Crystal, Space group, Method, Remark, Energy relative to the Pa-3 structure [meV/atom]
GeO2 (germanium oxide), Fm-3m, PBEsol+D3(BJ), doubtful: it includes the strain energy of another functional's geometry, 398.0